LAK gives Co2SiGe3 in Pn-3m (remark: doubtful: it includes the strain energy of another functional's geometry) an enthalpy of mixing ΔH_mix from the Fm-3m end members CoSi2 and CoGe2 of 40.69 meV per atom.